First-principles data

crystal  symmetry  method  superconducting temperature by anisotropic Eliashberg theory [K]
ZrBe2  P63/mmc  anisotropic Eliashberg theory in PBEsol  0.0
copper monotelluride  P-3m1, no. 164  anisotropic Eliashberg theory in PBEsol  0.4
LaPdIn2  Cmcm, no. 63  anisotropic Eliashberg theory in PBEsol  3.3
LiHg2  P6/mmm, no. 191  anisotropic Eliashberg theory in PBEsol  2.9
Y2IrIn8  P4/mmm  anisotropic Eliashberg theory in PBEsol  0.0
BeScBr  P-3m1, no. 164  anisotropic Eliashberg theory in PBEsol  1.5
HfBe2  P63/mmc  anisotropic Eliashberg theory in PBEsol  0.0
Y2NbRu3  Cmmm, no. 65  anisotropic Eliashberg theory in PBEsol  0.0